Computed values

Crystal	Space group	Theory	Result
La2PtAgZn	P21/m	r²SCAN	elastic constant (C11) 64.0 GPa; elastic constant (C12) 46.1 GPa; elastic constant (C13) 39.5 GPa; elastic constant (C22) 91.8 GPa; elastic constant (C23) 52.1 GPa; elastic constant (C33) 70.0 GPa
CaO$_8$S$_2$Zn	C2/m, No. 12	r²SCAN	elastic constant (C11) 94.2 GPa; elastic constant (C12) 37.9 GPa; elastic constant (C13) 29.2 GPa; elastic constant (C22) 164 GPa; elastic constant (C23) 60.3 GPa; elastic constant (C33) 102 GPa
columbite-type manganese tantalate	-	r²SCAN+U	elastic constant (C44) 82.4 GPa; elastic constant (C55) 83.5 GPa; elastic constant (C66) 66.0 GPa
Ga$_5$PdPtSr	Imm2, No. 44	r²SCAN	elastic constant (C44) 37.7 GPa; elastic constant (C55) 35.2 GPa; elastic constant (C66) 46.0 GPa